| Formula | Space group | System | Functional | Remark | Result |
|---|---|---|---|---|---|
| VCo2Ni | R-3m | (10-11) face, half a plane of Ni termination above 2 Co | r²SCAN | - | local magnetic moment of the topmost Co atoms 1.68 μB; local magnetic moment of the topmost V atoms 1.49 μB |
| HfZrO4 | Pc | Mg on Hf's site next to Y on Hf's site, an ordered alloy | r²SCAN | Mg_Hf–Y_Hf(-3) can rearrange into a lower defect; Mg_Hf–Y_Hf can rearrange into a lower defect | (-/3-) CTL above the VBM 0.78 eV |
| LiGaGe | P6_3mc | (0001) face, Ga termination above Ge | r²SCAN | - | work function φ 3.47 eV |
| Ba0.619Sr0.381TiO3 | Pm-3m | disordered solid solution | r²SCAN | The cell didn't keep the structure that is given, since the atoms of one kind of site moved 0.11 Å together, so its values are those of a distorted form | avg. interatomic distance for bonded Sr–O pairs 2.79 Å; avg. interatomic distance for bonded Ba–O pairs 2.83 Å |
| beta-barium aluminum pentafluoride | - | yttrium atom occupying a barium lattice site, site multiplicity 4, Wyckoff letter e, coordinates 0.28 0.23 0.02 | r2SCAN with HSE06 band edges | - | number of unpaired electrons (q = +1) 0.00; number of unpaired electrons (q = 0) 1; number of unpaired electrons (q = -1) 0.00 |
| SrCa3Ge2 | Pmc2_1 | interstitial germanium, optimal growth conditions for forming the defect | r2SCAN with HSE06 band edges | further charges may be stable | formation energy (E_F = E_g/2) 1.75 eV |
| rutile tin(IV) oxide | - | pair made of a vacancy on the tin sublattice and an antimony atom occupying a tin lattice site | PBE0 | Sb_Sn–v_Sn can rearrange into a lower defect | (2-/3-) CTL above the VBM 2.63 eV |
| SrAl2Se4 | Cccm | magnesium atom occupying an aluminum lattice site | r2SCAN+rVV10 with HSE06 band edges | - | zero-phonon energy for electron capture at a centre of charge 0 3.32 eV; reorganisation energy λ for electron capture by a centre of charge 0 0.69 eV; average phonon energy ⟨ħω⟩ for electron trapping at a defect of charge 0 25 meV; lower limit of the Huang-Rhys parameter for electron capture at q = 0 27.5; classical ΔE_b for nonradiative electron capture at charge 0 2.49 eV; PL band maximum ħω_max for radiative capture of a CBM electron in charge state 0 2.63 eV |
| orthorhombic NiGe | Pnma | dilute B solute on Ge's site | r²SCAN | - | enthalpy of solution at saturation 1.15 eV; volume change ΔV -7.7 Å³ per solute atom |
| Be2Sn2As3P | C2 | vacancy on the beryllium sublattice, optimal growth conditions for forming the defect | r2SCAN with HSE06 band edges | further charges may be stable | formation energy (E_F = E_g/2) 1.72 eV |
| bixbyite diindium trioxide | Ia-3 | zinc atom occupying an indium lattice site | r²SCAN | the host may rearrange around Zn_In(+1) | (+/0) CTL above the VBM 0.01 eV |
| Mg2ZrO4 | C2/m | (20-1) face, O termination above Mg | r²SCAN | - | calculated band gap at the surface 4.18 eV |